Calculated properties

Task: estimate the r2SCAN+rVV10 result for ScAlSe3 [Pnma].
Answer: upper limit of the phonon spectrum 414 cm-1, average phonon frequency ⟨ω⟩ 191 cm-1, equivalent Debye temperature for the first phonon frequency moment 367 K, maximum phonon gap 25 cm-1, zero-point energy correction 35.5 meV atom⁻¹ and heat capacity per unit mass at constant volume and 298 K 0.370 J/g·K

Task: estimate the r2SCAN result for NbCoSn half-Heusler.
Answer: upper limit of the phonon spectrum 315 cm-1, highest Γ-point LO phonon wavenumber 315 cm-1, average phonon frequency ⟨ω⟩ 195 cm-1, equivalent Debye temperature for the first phonon frequency moment 374 K, maximum phonon gap 10 cm-1 and zero-point energy correction 36.3 meV atom⁻¹

Q: What does r2SCAN give for CoAsS [Pca21]?
A: The upper limit of the phonon spectrum is 410 cm-1, the average phonon frequency ⟨ω⟩ is 268 cm-1, the equivalent Debye temperature for the first phonon frequency moment is 515 K, the maximum phonon gap is 0 cm-1, the zero-point energy correction is 49.9 meV atom⁻¹ and the heat capacity per unit mass at constant volume and 298 K is 0.389 J/g·K.

Q: What does r2SCAN give for CaCuSb [P63/mmc] (remark: may be too low, without LO-TO splitting)?
A: The upper limit of the phonon spectrum is 224 cm-1.

Q: What does r2SCAN give for FePd5 [Cmmm]?
A: The upper limit of the phonon spectrum is 242 cm-1, the average phonon frequency ⟨ω⟩ is 148 cm-1, the equivalent Debye temperature for the first phonon frequency moment is 283 K, the maximum phonon gap is 0 cm-1, the zero-point energy correction is 27.5 meV atom⁻¹ and the heat capacity per unit mass at constant volume and 298 K is 0.243 J/g·K.

Task: estimate the r2SCAN result for CsBeF3 [Pnma].
Answer: upper limit of the phonon spectrum 994 cm-1, highest Γ-point LO phonon wavenumber 994 cm-1, average phonon frequency ⟨ω⟩ 325 cm-1, equivalent Debye temperature for the first phonon frequency moment 623 K, maximum phonon gap 62 cm-1 and zero-point energy correction 60.4 meV atom⁻¹

Task: estimate the r2SCAN result for InO [I4/mmm].
Answer: upper limit of the phonon spectrum 590 cm-1, average phonon frequency ⟨ω⟩ 281 cm-1, equivalent Debye temperature for the first phonon frequency moment 538 K, maximum phonon gap 34 cm-1, zero-point energy correction 52.2 meV atom⁻¹ and heat capacity per unit mass at constant volume and 298 K 0.318 J/g·K

Q: What does r2SCAN give for SrSi2O5 [Cmce]?
A: The upper limit of the phonon spectrum is 1124 cm-1, the average phonon frequency ⟨ω⟩ is 486 cm-1, the equivalent Debye temperature for the first phonon frequency moment is 932 K, the maximum phonon gap is 42 cm-1, the zero-point energy correction is 90.4 meV atom⁻¹ and the heat capacity per unit mass at constant volume and 298 K is 0.575 J/g·K.

Q: What does r2SCAN give for luzonite-type InGa3P4 [P-43m]?
A: The upper limit of the phonon spectrum is 384 cm-1, the highest Γ-point LO phonon wavenumber is 379 cm-1, the average phonon frequency ⟨ω⟩ is 238 cm-1, the equivalent Debye temperature for the first phonon frequency moment is 456 K, the maximum phonon gap is 82 cm-1 and the zero-point energy correction is 44.2 meV atom⁻¹.

Q: What does r2SCAN+rVV10 give for Mg2Al2Te2S3 [P-3m1]?
A: The upper limit of the phonon spectrum is 570 cm-1, the average phonon frequency ⟨ω⟩ is 211 cm-1, the equivalent Debye temperature for the first phonon frequency moment is 406 K, the maximum phonon gap is 156 cm-1, the zero-point energy correction is 39.3 meV atom⁻¹ and the heat capacity per unit mass at constant volume and 298 K is 0.445 J/g·K.

Q: What does r2SCAN give for RbLiF2 [C2/c]?
A: The upper limit of the phonon spectrum is 639 cm-1, the highest Γ-point LO phonon wavenumber is 639 cm-1, the average phonon frequency ⟨ω⟩ is 252 cm-1, the equivalent Debye temperature for the first phonon frequency moment is 483 K, the maximum phonon gap is 59 cm-1 and the zero-point energy correction is 46.9 meV atom⁻¹.

Q: What does r2SCAN give for PdSO4 [P42/m]?
A: The upper limit of the phonon spectrum is 1164 cm-1, the average phonon frequency ⟨ω⟩ is 502 cm-1, the equivalent Debye temperature for the first phonon frequency moment is 963 K, the maximum phonon gap is 285 cm-1, the zero-point energy correction is 93.4 meV atom⁻¹ and the heat capacity per unit mass at constant volume and 298 K is 0.471 J/g·K.

Q: What does r2SCAN+U give for Ca5MnO6 [C2/m]?
A: The upper limit of the phonon spectrum is 566 cm-1, the highest Γ-point LO phonon wavenumber is 557 cm-1, the average phonon frequency ⟨ω⟩ is 290 cm-1, the equivalent Debye temperature for the first phonon frequency moment is 556 K, the maximum phonon gap is 0 cm-1 and the zero-point energy correction is 53.9 meV atom⁻¹.

Q: What does r2SCAN give for La2Si2O7 [P21/c]?
A: The upper limit of the phonon spectrum is 1082 cm-1, the highest Γ-point LO phonon wavenumber is 1082 cm-1, the average phonon frequency ⟨ω⟩ is 418 cm-1, the equivalent Debye temperature for the first phonon frequency moment is 801 K, the maximum phonon gap is 175 cm-1 and the zero-point energy correction is 77.7 meV atom⁻¹.

Q: What does r2SCAN give for B2 ZrOs?
A: The upper limit of the phonon spectrum is 300 cm-1, the average phonon frequency ⟨ω⟩ is 167 cm-1, the equivalent Debye temperature for the first phonon frequency moment is 320 K, the maximum phonon gap is 0 cm-1, the zero-point energy correction is 31.0 meV atom⁻¹ and the heat capacity per unit mass at constant volume and 298 K is 0.167 J/g·K.

Task: estimate the r2SCAN result for ZrCoSn [P-62m].
Answer: upper limit of the phonon spectrum 280 cm-1, average phonon frequency ⟨ω⟩ 164 cm-1, equivalent Debye temperature for the first phonon frequency moment 314 K, maximum phonon gap 22 cm-1, zero-point energy correction 30.5 meV atom⁻¹ and heat capacity per unit mass at constant volume and 298 K 0.263 J/g·K